First-principles data

TiSn2TaS8, neutral S vacancy (next to 1 Sn and 2 Ta) in a sheet, 36-atom cell
functional: PBEsol
remark: doubtful
work function: 5.45 eV

BaV2CoO8 (P-3), (10-10) surface, 13.4 Å film
functional: PBEsol
work function: 6.72 eV

Hf3RuPd2, (110) film, about 9 Å thick
functional: LDA
work function: 3.94 eV

Hf2Zn3(001) slab (Cmcm), 6.3-Å-thick slab
functional: HISS
work function: 4.36 eV

PtTe5(100) slab (P2/m), 10.2-Å-thick slab
functional: HSE06
work function: 4.98 eV

alpha2-trititanium aluminide(10-10) slab, 9.9-Å-thick slab
functional: LAK
work function: 3.50 eV

ScNb2B4(100) slab (Immm), 7.8-Å-thick slab
functional: N12
work function: 3.56 eV

In4AlAs2Sb3(100) slab (Imm2), 6.6-Å-thick slab
functional: PBEsol
remark: doubtful
work function: 4.64 eV